According to PBEsol on HSE06 geometries, N_O in alpha-quartz SiO2 (charge 0, spin 1/2, about C1 symmetry, nucleus: O with 2 Si at 1.61 to 1.62 Å, 2.74 Å from the atom with the most spin) has an isotropic part of the ¹⁷O hyperfine tensor of 0.43 MHz, a ¹⁷O anisotropic HFCC A_aniso (A∥ = A_iso + 2A_aniso) of -2.69 MHz, an e²qQ/h for ¹⁷O of -4.92 MHz and a local spin population from Voronoi analysis of 0.015 electrons.